First-principles data

Bi2Sb2SeTe5, Se_Te^{×} (next to 1 Bi and 2 Sb) in a sheet, supercell size: 20 atoms / r²SCAN (remark: doubtful) / electron affinity χ: 4.63 eV
Hf2SnS3Se3 (Cm), sheet, 1 monolayer / PBE0@PBE / electron affinity χ: 4.84 eV
alpha-PbO (P4/nmm), sheet, 1 layer / PW91 / electron affinity χ: 2.00 eV
GaInAsSb (P3m1), (11-20) surface, 4.4 Å film / PBE / electron affinity χ: 3.64 eV
(110) rock-salt scandium(III) nitride surface, 16.0 Å thick layer / r²SCAN+rVV10 / electron affinity χ: 3.12 eV
GeBiSbTe4 (R3m), sheet, 2L / LDA / electron affinity χ: 4.34 eV
(11-20) wurtzite zinc(II) sulfide surface, 5.7 Å thick layer / PBEsol / electron affinity χ: 3.44 eV; vs measured: ZnS (cubic, F-43m): electron affinity = 3.9 eV (298 K)
ZrSn2Se6 (C2/m), sheet, 1 monolayer / PBE / electron affinity χ: 5.50 eV
(11-20) ordered Ga0.5Al0.5P surface (R3m), 7.7 Å thick layer / PBEsol / electron affinity χ: 4.37 eV
cadmium(II) selenide, (10-10) film, slab thickness of about 11 Å / HSE03 / electron affinity χ: 4.09 eV
(010) ordered Ge0.25Si0.75O2 surface (Immm), 9.0 Å thick layer / LDA / electron affinity χ: 5.07 eV
aluminum trichloride, V_Cl^{×} in a sheet, supercell size: 32 atoms / r²SCAN / electron affinity χ: 3.38 eV
(11-20) InBAs2 surface (P3m1), 3.8 Å thick layer / PBEsol / electron affinity χ: 4.35 eV
(001) Nb3N5 surface (Cmcm), 10.3 Å thick layer / PBE / electron affinity χ: 3.86 eV
(100) Cd3SSe2 surface (I-4m2), 4.3 Å thick layer / PBEsol / electron affinity χ: 3.88 eV
(100) ordered In0.5Ga0.5N surface (Pmn21), 6.7 Å thick layer / PBEsol / electron affinity χ: 4.63 eV
(010) Ga3P2As surface (Imm2), 5.9 Å thick layer / HSE06@PBE / electron affinity χ: 4.64 eV
WMoO6 (Pmc21), sheet, 2 layers / PBE (remark: doubtful) / electron affinity χ: 8.27 eV
(10-10) wurtzite zinc monoselenide surface, 6.9 Å thick layer / PBEsol / electron affinity χ: 3.83 eV; vs measured: ZnSe (F-43m): electron affinity = 4.09 eV (approximate value)
Hg2ZnTe3 (Imm2), (010) surface, 20.6 Å film / r²SCAN / electron affinity χ: 4.49 eV
ordered AlSe0.5S0.5 (R3m), sheet, 4L / HSE06@PBE (remark: doubtful) / electron affinity χ: 3.80 eV
(100) InGaAlAs3 surface (Imm2), 6.2 Å thick layer / LDA / electron affinity χ: 4.94 eV
(100) t-hafnium dioxide surface, 3.6 Å thick layer / rVV10 / electron affinity χ: 2.52 eV; vs measured: HfO2 (phase not stated): electron affinity = 2.7 eV
(0001) InCu3O2 surface (R-3m), 6.5 Å thick layer / PBE+U / electron affinity χ: 3.48 eV